First-principles data

Compound, System, Method, Remark, Work function with the adsorbate [eV]
"bare CoSi2(111), ending in a Si-Co-Si trilayer", "intact adsorbed NO, coverage 0.91 per nm²", r2SCAN on r2SCAN+rVV10 geometries, -, 5.29
Mo(110) surface with a 1/2 ML (2×1) oxygen overlayer in threefold sites, "intact adsorbed ZrCp(NMe2)3, surface concentration Γ = 0.89 nm⁻²", r2SCAN on r2SCAN+rVV10 geometries, "at best metastable, as a reacted form is lower", 3.59
bare Al(111), "intact adsorbed MeOH, coverage 0.91 per nm²", r2SCAN on r2SCAN+rVV10 geometries, -, 3.32
pristine W(110), "intact adsorbed 1,3-dimethylimidazol-2-ylidene, surface concentration Γ = 0.88 nm⁻²", r2SCAN on r2SCAN+rVV10 geometries, -, 3.62
Ru(0001)-(2×2) with 0.25 ML of O in hcp sites, "intact adsorbed benzaldehyde, surface concentration Γ = 0.99 nm⁻²", r2SCAN on r2SCAN+rVV10 geometries, a bond of the surface opens, 4.46
pristine Ir(111), "reacted SiH3(NMe2) (split into C2H6NSi (on Ir) and 3 × H (on Ir)), surface concentration Γ = 0.98 nm⁻²", r2SCAN on r2SCAN+rVV10 geometries, other products may be lower, 4.26
clean RuAl(110), "reacted W(CO)6 (split into C4O4W (on Al and Ru) and 2 × CO (on Ru)), surface concentration Γ = 1.00 nm⁻²", r2SCAN on r2SCAN+rVV10 geometries, other products may be lower, 5.71
pristine Rh(111), "intact adsorbed SO2, surface concentration Γ = 1.01 nm⁻²", r2SCAN on r2SCAN+rVV10 geometries, -, 5.84
pristine (001) facet of C54-type TiSi2, "intact adsorbed SiHCl3, surface concentration Γ = 0.64 nm⁻²", r2SCAN on r2SCAN+rVV10 geometries, "the thin slab distorts; the surface is metastable, as it has a lower form; at best metastable, as a reacted form is lower", 3.53
clean TiN(100), "intact adsorbed AlMe3, surface concentration Γ = 0.86 nm⁻²", r2SCAN on r2SCAN+rVV10 geometries, -, 3.03
pristine Cu(111), "intact adsorbed EtOH, surface concentration Γ = 1.14 nm⁻²", r2SCAN on r2SCAN+rVV10 geometries, -, 3.83